DFT results

crystal	space group	system	theory	remark	result
zircon-type HfSiO4	-	Y(Hf)–Y(Hf) complex, charge 0, spin 1, about C2h symmetry, nucleus: Si with 4 O at 1.59 to 1.68 Å, 1.68 Å from the atom with the most spin, mean of 2 alike	PBEsol on HSE06 geometries	-	site spin magnetisation (Voronoi-cell integration) -0.008 electrons
pristine Ta-terminated θ-TaN (0001) surface	-	ordered monolayer of the phosphonic acid C8H19O3P (R-PO(OH)2 → RPO3H* + ½ H2, R = octyl), packing density 3.84 molecules/nm², 2 per supercell	BEEF-vdW on rev-vdW-DF2 geometries	not checked against measurements	surface work function prior to functionalisation 5.25 eV
β-Si3N4(0001) with 6.0 NH2 and 6.0 NH per nm²	-	reaction N-H* + N-Ga(NH2)2* → (N)2Ga(NH2)* + NH3 (condensation; following N-H* + GaMe3 → N-GaMe2* + CH4 and then N-GaMe2* + NH3 → N-GaMe(NH2)* + CH4 and then N-GaMe(NH2)* + NH3 → N-Ga(NH2)2* + CH4; the grafted Ga is bonded to one N and one NH2 of the surface), 1.50 nm² cell	r²SCAN+rVV10	the saddle covers only part of the step	TS bond length of the new H-N bond 1.04 angstrom; saddle-point distance R(N···H) of the bond broken in the reaction 2.18 angstrom; saddle-point distance R(Ga···N) of the bond broken in the reaction 1.98 angstrom
bare monoclinic ZrO2(-111)	-	ordered monolayer of the carboxylic acid C12H22O2 (R-COOH → RCOO* + H*, R = undec-10-enyl, H* on a surface anion), 4.51 molecules per nm², 2 per cell	rev-vdW-DF2	this kind of calculation missed its lab check; such tilts were far too large	mean chain tilt from the substrate normal 43 °
In-Zn-O in the amorphous phase (In:Zn at. ratio 1:5)	-	O atom (neighbours Zn at 1.88 Å (which has 3 O), Zn at 2.03 Å (4 O), Zn at 2.03 Å (5 O), In at 2.15 Å (6 O)), defect-free quenched configuration #6, spectral broadening 1 eV, measured ZnO peak used as the energy calibration standard	r²SCAN with a full core hole	not checked against measurements; a learned potential made the glass	oxygen K-edge photoabsorption cross section at peak 1 of 3 0.82 Mb; X-ray absorption cross-section σ at the 2nd of 3 O K-edge peaks 0.80 Mb; O K-edge NEXAFS cross section at the 3rd of 3 maxima 0.55 Mb
alpha-Al2O3	-	vanadium replacing Al, +2 charge state, 1 × 10²⁰ defects per cm³, excluding scattering by free carriers, isotropic average	PBEsol (partly with r²SCAN force constants) + T-matrix and Boltzmann transport	the same calculation in r2SCAN missed its lab check on dopants that give free carriers; the defect's scattering is probably a little low	phonon thermal conductivity at 300 K with mean free paths limited to 20 nm by boundary scattering 10.6 W/mK; phonon thermal conductivity at 300 K with mean free paths limited to 100 nm by boundary scattering 17.0 W/mK; phonon thermal conductivity at 300 K with mean free paths limited to 1000 nm by boundary scattering 25.0 W/mK
hydrolytic Si–H bond scission in Si(SiH3)(OH)2–H promoted by the acid H3O⁺ in aqueous solution (silicon cluster model)	-	adduct-free direct pathway, 1 M etchant, 3 added explicit waters	LC-ωPBE-D3(BJ)/SMD//B3LYP-D4	this method missed its lab check; probably too high, as the hydronium must stay beside the bond	complexation free energy at 25 °C (reactant complex minus separated reactants) 32.0 kJ/mol; Gibbs energy of activation Δ‡G from separated reactants (silicon–oxygen bond formation, silicon–hydrogen bond cleavage and 2 hydrogen transfers, T = 25 °C) 115.4 kJ/mol; G_rel of the product complex (25 °C, reference: infinitely separated reactants) -38.8 kJ/mol
C	Fd-3m	Al on C's site next to N on C's site, charge +1, spin 1/2, about Cs symmetry, nucleus: N with 3 C at 1.50 to 1.51 Å and 1 Al at 1.76 Å, part of the defect, 2.9 Å from the atom with the most spin	r²SCAN on HSE06 geometries	probably depends on the cell's size; in a test radical the isotropic part was over 25% off the all-electron value	¹⁴N Fermi contact hyperfine constant -0.41 MHz; nitrogen-14 anisotropic hyperfine parameter (A∥ − a)/2 0.30 MHz
LaF3 (0001)	-	ligand transfer F* + HI → I* + HF, which hands I to a top La atom (originally bonded to 9 F), lateral cell area of 1.33 nm²	HSE06-D3(BJ)//r²SCAN+rVV10	not checked against measurements	energy of the deepest well located, relative to the separated reactants -1.01 eV
aqueous cleavage of the Si-O bond of Si(OH)3-OGe(OH)3 (a cluster model of SiGe's oxide) by HF2⁻ with NH4⁺	-	3 additional explicit water molecules, 1 M preassociated etchant, associative pathway	ωB97M-V/C-PCM//B3LYP-D4	this method missed its lab check	overall free-energy barrier ΔG‡ (25 °C, largest climb from the reactants or any earlier minimum) 42.4 kJ/mol; log10 of the Eyring rate constant per bond (s⁻¹) at 25 °C and 1 M preassociated etchant 5.4
single-layer NbOI2 with the NbOI2 structure	-	biaxial strain of -1%, optimized from a polar starting geometry	LDA	the same calculation in r2SCAN+rVV10 missed its lab check; it has no polar well	chain-axis polar displacement of the metal ions 0.000 angstrom
N substituting for O in a stack of a-HfO2 and a-SiO2 between TiN(001) electrodes, with 1.7 extra O per nm²	-	5.0 Å from the electrode's outer plane at interface 1 (with the amorphous HfO2), in the amorphous HfO2, at a site bonded to 4 Hf, 8.6×10¹³ per cm²	r2SCAN	one site in one model; not checked against measurements	E^f at EF of the metal electrode, vs. N2 and O2 molecules 2.40 eV
reaction Al(CH3CH(CH2)CH3)(EtCp)* → Al(EtCp)* + CH3CH(CH2)CH3* on Al-terminated RuAl(100)	-	-	rev-vdW-DF2	-	transition-state Al–C bond length for the bond being broken 2.44 angstrom; TS imaginary mode frequency with a frozen slab (absolute value) 90 cm⁻¹; q_ads(TS), net Bader charge -0.93 e; ZPE correction to the forward barrier 0.01 eV
single Co_N substitutional defect in the first atomic layer of TiN(100)	-	Co moves off-site on relaxation	RPBE on rescaled rev-vdW-DF2 geometries	the same calculation in rev-vdW-DF2 missed its lab check on pure metals; a lower state may have been missed; reference state: a lower magnetic state may have been missed	energy of the impurity at this site relative to the same kind of site 4.3 Å deep (negative means more stable here) -1.61 eV
amorphous oxide with a metal composition of In:Ga:Zn = 1:3:6	-	Zn atom (bonded to 4 O at 1.89 to 2.06 Å), non-defective cell, melt-quench realization 6	r2SCAN	such values missed their lab check; a learned potential made the glass	QCC C_Q for Zn-67 30.4 MHz; EFG asymmetry parameter η 0.63
amorphous SiO_x (x = 1.75) in a supercell of composition Si40O70	-	reaction Si-O + HCl → Si-Cl + H-O of one molecule with one Si-O bond, via the lowest-energy TS located among the bonds studied	rev-vdW-DF2 on r²SCAN+rVV10 geometries	barely checked against measurements; the glass is a bond-switching model; probably about 0.2 eV too low, to judge by coupled cluster on molecules	energy barrier relative to the most stable pre-reaction complex at the bond 0.50 eV